| crystal | symmetry | case | method | remark | theoretical energy gap [eV] |
|---|---|---|---|---|---|
| RhPd8 | I4/mmm | (110) surface, 5.8 Å film | HSE | - | 0.00 |
| I5K3Na2(010) | Immm | 6.8 Å thick film | r2SCAN+D3(BJ)-ATM | - | 4.70 |
| Mo6V | R-3m | - | HSE12s | - | 0.00 |
| CaCoGe2Pd(100) | I-4m2 | 4.1 Å thick film | GGA-PBEsol | - | 0.00 |
| Ru2CoAl2 | I4/mmm | (001) surface, 21.1 Å film | HSE | - | 0.00 |
| Ge3Si2Sn(100) | C2/m | 17.2-Å-thick slab passivated with hydrogen | LDA | - | 0.56 |
| AuCrPd3 | C2/c | - | HSEsol | not the ground state | 0.00 |
| Ba2In4IrPd | Amm2 | - | GGA-PBEsol | - | 0.00 |